Calculated properties

r2SCAN on HSE06 geometries predicts that Sn on Si's site next to interstitial N in diamond cubic Si [Fd-3m] (charge 0, spin 1/2, about Cs symmetry) (remark: sensitive to the k-mesh) has an integrated spin density summed over all N sites of 0.01 electrons, an integrated spin density summed over all Si sites of 0.96 electrons and an integrated spin density summed over all Sn sites of 0.03 electrons.